Crystal & Symmetry & System & Method & Displacement d$_{max}$ of the most displaced host atom [Å] \\
\hline
RbMg$_{4}$Sb$_{3}$ & P4/mmm & neutral Rb self-interstitial (Rb$_\text{i}$), 32-site supercell & r2SCAN & 1.467 \\
Zr2TiSe6 & P-3m1 & neutral H interstitial, 36-atom cell & r²SCAN+D3(BJ) & 0.247 \\
NaLaRuH6 & F-43m & neutral H interstitial, 72-atom cell & r2SCAN & 0.556 \\
Cd$_{2}$SSe & I$\bar{4}$2d & neutral interstitial He atom (He$_\text{i}$), 40-site supercell & HSE06 & 0.078 \\
YCoSb$_{2}$ & P4/nmm & neutral interstitial H atom (H$_\text{i}$), 32-site supercell & PBEsol & 0.127 \\
Hf4Cr2CN5 & P-3m1 & neutral C interstitial, 48-atom cell & PBEsol & 0.664 \\
Ga$_{2}$AlNP$_{2}$ & Cm & neutral P self-interstitial (P$_\text{i}$), 36-site supercell & PBEsol & 1.424 \\
Cs$_{3}$PS$_{3}$ & R3m & neutral Cs self-interstitial (Cs$_\text{i}$), 56-site supercell & HSE06 & 0.706 \\
SrRh6As4 & P-6m2 & neutral C interstitial, 33-atom cell & r2SCAN & 0.343 \\
TlMnAlF$_{6}$ & P312 & neutral interstitial H atom (H$_\text{i}$), 27-site supercell & r2SCAN & 0.480 \\
Sc$_{2}$InN$_{3}$ & Pmmm & neutral N self-interstitial (N$_\text{i}$), 24-site supercell & r2SCAN & 0.635 \\
ScPdIn$_{5}$ & P4/mmm & neutral interstitial O atom (O$_\text{i}$), 28-site supercell & r2SCAN & 0.256 \\